crystal & space group & system & functional & result \\
\hline
Sc5P4O & I4 & vanadium dopant on a Sc site (13-fold site), 1 in 15 & DFT-PBEsol & average DOS within approximately ±0.4 eV of the Fermi level 0.281 states/eV per atom; electron spin polarization in an energy window around EF 22.24 %; net spin magnetisation per cell 2.145 Bohr magnetons; max. atomic spin moment ms 1.642 Bohr magnetons \\
TlBaO6I & P312 & neutral Tl interstitial, 27-atom cell, from the pure elements & DFT-PBEsol & defect formation energy 1.50 eV \\